Task: estimate the HSE result for Mg2CdHgTe4 in P3m1, trigonal ((0001) in-plane biaxial strain of -2%).
Answer: volume 33.7 Å³/atom